DFT results

- Cr2In [I4/mmm]: r2SCAN density 8.434 g/cm³, mean distance to the nearest neighbour 2.528 Å, lattice constant a 3.020 Å, lattice constant c 9.445 Å, mean distance from the In site to its 14 nearest neighbours 2.883 Å